{"compound": "Ca2IrBiN", "space_group": "P4/mmm", "method": "DFT (r2SCAN)", "Bi quadrupolar coupling constant C_Q (absolute value) [MHz]": 462, "Bi NQR frequency ν_NQR (highest line) [MHz]": 76.9, "principal component of the electric field gradient at the nitrogen site [×10²¹ V/m²]": -5.56, "asymmetry parameter η of the N EFG tensor": 0.00, "N quadrupolar coupling constant C_Q (absolute value) [MHz]": 2.75, "N NQR frequency ν_NQR (highest line) [MHz]": 2.06}